Simulation summary

| compound | space group | system | theory | remark | substitution energy [eV] |
|---|---|---|---|---|---|
| AuAgF<sub>6</sub> | P312, no. 149 | Pd<sub>Ag</sub>, 1 out of 6 | PBEsol | doubtful | 0.3 |
| Hf<sub>8</sub>C<sub>3</sub>N<sub>2</sub> | C2/m, no. 12 | S<sub>C</sub> (site 2 of 2), 1 out of 6 | r²SCAN+D3(BJ)+SOC | doubtful: it includes the strain energy of another functional's geometry | 0.5 |